DFT-PBEsol gives Nb<sub>3</sub>Ga<sub>4</sub> in Immm a θ<sub>D</sub> from the mean sound velocity of 398.1 K.